| crystal | symmetry | theory | result |
|---|---|---|---|
| squaric acid (C4H2O4) | - | r²SCAN+rVV10 | mean Bader basin volume (C) 7.2 Å³; mean Bader basin volume (H) 1.2 Å³; mean Bader basin volume (O) 15.4 Å³ |
| SrPdBi | I4_1md, No. 109 | r²SCAN+rVV10 | mean Bader basin volume (Sr) 20.5 Å³; mean Bader basin volume (Pd) 28.7 Å³; mean Bader basin volume (Bi) 35.9 Å³ |
| CuTaO3F | P-1, No. 2 | r²SCAN+U | mean Bader basin volume (Cu) 10.3 Å³; mean Bader basin volume (Ta) 9.5 Å³; mean Bader basin volume (O) 14.0 Å³; mean Bader basin volume (F) 13.0 Å³ |
| Hf3Co6Si2 | Im-3m | r²SCAN | mean Bader basin volume (Hf) 14.7 Å³; mean Bader basin volume (Co) 12.1 Å³; mean Bader basin volume (Si) 14.7 Å³ |
| Y3Mg3Ir2Pt | P-62m | r²SCAN | mean Bader basin volume (Y) 15.9 Å³; mean Bader basin volume (Mg) 6.8 Å³; mean Bader basin volume (Ir) 38.1 Å³; mean Bader basin volume (Pt) 41.6 Å³ |
| Cs2CeTe3O12 | R-3m | r²SCAN | mean Bader basin volume (Cs) 37.1 Å³; mean Bader basin volume (Ce) 15.7 Å³; mean Bader basin volume (Te) 8.5 Å³; mean Bader basin volume (O) 15.0 Å³ |
| WFeP | P2_1/m, No. 11 | r²SCAN | mean Bader basin volume (W) 13.3 Å³; mean Bader basin volume (Fe) 9.6 Å³; mean Bader basin volume (P) 13.0 Å³ |
| Hf4TiCu | P4/mmm, No. 123 | r²SCAN | mean Bader basin volume (Hf) 20.6 Å³; mean Bader basin volume (Ti) 17.6 Å³; mean Bader basin volume (Cu) 18.8 Å³ |
| La3NiAu | C2/m, No. 12 | r²SCAN | mean Bader basin volume (La) 28.1 Å³; mean Bader basin volume (Ni) 21.6 Å³; mean Bader basin volume (Au) 34.6 Å³ |
| PtAg2Au4 | C2/m | r²SCAN | mean Bader basin volume (Pt) 17.9 Å³; mean Bader basin volume (Ag) 16.1 Å³; mean Bader basin volume (Au) 18.3 Å³ |
| C24H20BRb | I-42m, No. 121 | r²SCAN+rVV10 | mean Bader basin volume (Rb) 25.4 Å³; mean Bader basin volume (B) 2.3 Å³; mean Bader basin volume (C) 11.6 Å³; mean Bader basin volume (H) 7.0 Å³ |
| LiY4Se5 | I4/m, No. 87 | r²SCAN | mean Bader basin volume (Li) 4.0 Å³; mean Bader basin volume (Y) 15.9 Å³; mean Bader basin volume (Se) 33.3 Å³ |
| Au8GaSb2 | C2/m, No. 12 | r²SCAN | mean Bader basin volume (Au) 21.0 Å³; mean Bader basin volume (Ga) 15.0 Å³; mean Bader basin volume (Sb) 22.5 Å³ |
| Ca2Rh2Sn | C2/c, No. 15 | r²SCAN | mean Bader basin volume (Ca) 14.3 Å³; mean Bader basin volume (Rh) 27.4 Å³; mean Bader basin volume (Sn) 27.2 Å³ |
| K4PbF6 | R-3c | r²SCAN | mean Bader basin volume (K) 20.1 Å³; mean Bader basin volume (Pb) 19.7 Å³; mean Bader basin volume (F) 18.0 Å³ |
| FrSb2S4 | P-1, No. 2 | r²SCAN+rVV10 | mean Bader basin volume (Fr) 38.9 Å³; mean Bader basin volume (Sb) 23.9 Å³; mean Bader basin volume (S) 28.8 Å³ |
| La2Ni2SbP | P-6m2, No. 187 | r²SCAN | mean Bader basin volume (La) 21.9 Å³; mean Bader basin volume (Ni) 17.2 Å³; mean Bader basin volume (Sb) 28.2 Å³; mean Bader basin volume (P) 23.4 Å³ |
| Na5TlSn3 | P2_1/c, No. 14 | r²SCAN | mean Bader basin volume (Na) 12.1 Å³; mean Bader basin volume (Tl) 49.9 Å³; mean Bader basin volume (Sn) 53.9 Å³ |
| La3GaO | Pm-3m, No. 221 | r²SCAN+rVV10 | mean Bader basin volume (La) 25.3 Å³; mean Bader basin volume (Ga) 36.5 Å³; mean Bader basin volume (O) 11.7 Å³ |
| NaGd2CuS4 | Cmcm | r²SCAN | mean Bader basin volume (Na) 10.4 Å³; mean Bader basin volume (Gd) 16.4 Å³; mean Bader basin volume (Cu) 13.6 Å³; mean Bader basin volume (S) 30.2 Å³ |
| CaSbO2Cl | Cmcm, No. 63 | r²SCAN | mean Bader basin volume (Ca) 12.9 Å³; mean Bader basin volume (Sb) 17.9 Å³; mean Bader basin volume (O) 13.5 Å³; mean Bader basin volume (Cl) 28.5 Å³ |
| NaAg2MnBr6 | R3, No. 146 | r²SCAN+U+rVV10 | mean Bader basin volume (Na) 9.5 Å³; mean Bader basin volume (Ag) 18.4 Å³; mean Bader basin volume (Mn) 12.4 Å³; mean Bader basin volume (Br) 34.2 Å³ |
| La5AsTe5 | C2/m, No. 12 | r²SCAN+rVV10 | mean Bader basin volume (La) 24.0 Å³; mean Bader basin volume (As) 37.9 Å³; mean Bader basin volume (Te) 46.4 Å³ |
| pseudobrookite-type MgTi2O5 | - | r²SCAN | mean Bader basin volume (Mg) 4.7 Å³; mean Bader basin volume (Ti) 7.0 Å³; mean Bader basin volume (O) 14.4 Å³ |
| AgCu2TaS4 | P-42m, No. 111 | r²SCAN | mean Bader basin volume (Ag) 23.5 Å³; mean Bader basin volume (Cu) 14.1 Å³; mean Bader basin volume (Ta) 13.2 Å³; mean Bader basin volume (S) 29.4 Å³ |
| UBi | R-3m | r²SCAN+rVV10 | mean Bader basin volume (U) 25.6 Å³; mean Bader basin volume (Bi) 40.5 Å³ |
| Ba2Cu(BO3)2 | C2/m, No. 12 | r²SCAN+U | mean Bader basin volume (Ba) 23.3 Å³; mean Bader basin volume (Cu) 11.5 Å³; mean Bader basin volume (B) 1.6 Å³; mean Bader basin volume (O) 14.8 Å³ |
| YAu4Bi | P6/mmm, No. 191 | r²SCAN | mean Bader basin volume (Y) 14.5 Å³; mean Bader basin volume (Au) 22.5 Å³; mean Bader basin volume (Bi) 24.6 Å³ |
| Ba2CrH7 | C2/c, No. 15 | r²SCAN | mean Bader basin volume (Ba) 27.4 Å³; mean Bader basin volume (Cr) 10.9 Å³; mean Bader basin volume (H) 11.3 Å³ |
| GaC4N2H4I3 | P-1, No. 2 | r²SCAN+rVV10 | mean Bader basin volume (Ga) 14.2 Å³; mean Bader basin volume (C) 9.9 Å³; mean Bader basin volume (N) 14.8 Å³; mean Bader basin volume (H) 6.1 Å³; mean Bader basin volume (I) 52.6 Å³ |
| Nb2V4Sn3C3 | C2/c | r²SCAN | mean Bader basin volume (Nb) 13.4 Å³; mean Bader basin volume (V) 10.0 Å³; mean Bader basin volume (Sn) 23.5 Å³; mean Bader basin volume (C) 11.7 Å³ |
| ZnBeS2 | R3m, No. 160 | r²SCAN | mean Bader basin volume (Zn) 12.4 Å³; mean Bader basin volume (Be) 2.2 Å³; mean Bader basin volume (S) 26.7 Å³ |